Calculated properties

HSE06 with spin-orbit coupling where it matters, at 300 K run on Zn4B6O13 (space group I-43m) finished: n-type DOS effective mass md* at the HSE06 level = 0.65 m0
HSE06 with spin-orbit coupling where it matters, at 300 K run on zinc tantalum oxide Zn4Ta2O9 (space group P-3c1), carriers: electrons finished: n-type DOS effective mass md* at the HSE06 level = 0.53 m0
hybrid DFT (HSE06) run on Al2ZnSiN4 (space group Pc) finished: n-type DOS effective mass md* at the HSE06 level = 0.34 m0, electron Fermi-surface complexity factor calculated with the HSE06 hybrid functional = 1, effective mass m* of electrons along the axis of smallest mass from the HSE06 hybrid functional = 0.34 m0, HSE06 conduction-band effective mass in the heavy-mass direction = 0.35 m0, min[E_CB2(k) − E_CB1(k)] for k near the CBM (HSE06) = 1.52 eV, assured electron complexity factor (HSE06) = 1
HSE06 with spin-orbit coupling where it matters, at 300 K run on TaGa2SbO8 (space group Imm2) finished: n-type DOS effective mass md* at the HSE06 level = 0.43 m0
HSE06 with spin-orbit coupling where it matters, at 300 K run on InAlO3 (space group Pnma) finished: n-type DOS effective mass md* at the HSE06 level = 0.34 m0
HSE06 with spin-orbit coupling where it matters, at 300 K run on strontium hydrogen phosphate (SrHPO4) (space group P-1) finished: n-type DOS effective mass md* at the HSE06 level = 0.47 m0
HSE06 with spin-orbit coupling where it matters, at 300 K run on indium gallium oxide InGaO3 (space group Pnma) finished: n-type DOS effective mass md* at the HSE06 level = 0.26 m0
HSE06 with spin-orbit coupling where it matters, at 300 K run on zinc scandium aluminum oxide ZnScAlO4 (space group P2/m) finished: n-type DOS effective mass md* at the HSE06 level = 0.43 m0
HSE06 with spin-orbit coupling where it matters, at 300 K run on Al2Te2Se (space group Cmc21), carriers: electrons finished: n-type DOS effective mass md* at the HSE06 level = 0.74 m0
HSE06 with spin-orbit coupling where it matters, at 300 K run on cadmium beryllium telluride Cd2BeTe3 (space group Cmc21), carriers: electrons finished: n-type DOS effective mass md* at the HSE06 level = 0.14 m0
HSE06 with spin-orbit coupling where it matters, at 300 K run on Si4P2S5 (space group P42/mcm), carriers: electrons finished: n-type DOS effective mass md* at the HSE06 level = 3.77 m0
HSE06 with spin-orbit coupling where it matters, at 300 K run on SrSi4O9 (space group P21), carriers: electrons finished: n-type DOS effective mass md* at the HSE06 level = 0.49 m0
HSE06 with spin-orbit coupling where it matters, at 300 K run on Mg2ZnO3 (space group I4/mmm) finished: n-type DOS effective mass md* at the HSE06 level = 0.32 m0
HSE06 with spin-orbit coupling where it matters, at 300 K run on magnesium beryllium aluminum nitride MgBe2Al2N4 (space group P-3m1) finished: n-type DOS effective mass md* at the HSE06 level = 1.85 m0
HSE06 with spin-orbit coupling where it matters, at 300 K run on Ruddlesden–Popper Al2Nd2SrO7 (remark: without spin-orbit coupling) finished: n-type DOS effective mass md* at the HSE06 level = 0.58 m0
HSE06 with spin-orbit coupling where it matters, at 300 K run on orthorhombic perovskite neodymium indate (remark: without spin-orbit coupling) finished: n-type DOS effective mass md* at the HSE06 level = 0.39 m0
HSE06 with spin-orbit coupling where it matters, at 300 K run on Ba2MgGe2O7 (space group P-421m), carriers: electrons finished: n-type DOS effective mass md* at the HSE06 level = 0.42 m0
HSE06 with spin-orbit coupling where it matters, at 300 K run on IrGa5Si3O15 (space group P21/m), carriers: both finished: n-type DOS effective mass md* at the HSE06 level = 0.40 m0, density of states effective mass of holes calculated with the HSE06 hybrid functional = 8.58 m0
HSE06 with spin-orbit coupling where it matters, at 300 K run on PoO4Te (space group Ima2) finished: n-type DOS effective mass md* at the HSE06 level = 1.17 m0
HSE06 with spin-orbit coupling where it matters, at 300 K run on potassium actinium sulfide KAcS2 (space group R-3m), carriers: electrons finished: n-type DOS effective mass md* at the HSE06 level = 1.43 m0
HSE06 with spin-orbit coupling where it matters, at 300 K run on Sr15SnW8O40 (space group P1), carriers: both finished: n-type DOS effective mass md* at the HSE06 level = 4.74 m0, density of states effective mass of holes calculated with the HSE06 hybrid functional = 10.31 m0
HSE06 with spin-orbit coupling where it matters, at 300 K run on Ga4Sb2O9 (space group Pbam), carriers: electrons finished: n-type DOS effective mass md* at the HSE06 level = 0.72 m0
HSE06 with spin-orbit coupling where it matters, at 300 K run on BaC2 (space group P3121) finished: n-type DOS effective mass md* at the HSE06 level = 1.41 m0
HSE06 with spin-orbit coupling where it matters, at 300 K run on ZnGa4SnSi3O15 (space group P21/m), carriers: electrons finished: n-type DOS effective mass md* at the HSE06 level = 0.45 m0
HSE06 with spin-orbit coupling where it matters, at 300 K run on ZnGeO3 (space group Pnma) finished: n-type DOS effective mass md* at the HSE06 level = 0.27 m0
HSE06 with spin-orbit coupling where it matters, at 300 K run on tin(IV) sulfate (Sn(SO4)2) (space group Pa-3), carriers: electrons finished: n-type DOS effective mass md* at the HSE06 level = 0.37 m0
HSE06 with spin-orbit coupling where it matters, at 300 K run on ilmenite-type magnesium metastannate finished: n-type DOS effective mass md* at the HSE06 level = 0.32 m0
HSE06 with spin-orbit coupling where it matters, at 300 K run on Al2Ge3O9 (space group P-1), carriers: electrons finished: n-type DOS effective mass md* at the HSE06 level = 0.35 m0
HSE06 with spin-orbit coupling where it matters, at 300 K run on barium metaniobate (BaNb2O6) (space group Pmma) finished: n-type DOS effective mass md* at the HSE06 level = 1.85 m0
HSE06 with spin-orbit coupling where it matters, at 300 K run on magnesium zinc oxide Mg3ZnO4 (space group Pm-3m) finished: n-type DOS effective mass md* at the HSE06 level = 0.30 m0
HSE06 with spin-orbit coupling where it matters, at 300 K run on alpha-GaPO4 (space group P3121) finished: n-type DOS effective mass md* at the HSE06 level = 0.51 m0
HSE06 with spin-orbit coupling where it matters, at 300 K run on Ge2O6Te (space group P31m) finished: n-type DOS effective mass md* at the HSE06 level = 1.60 m0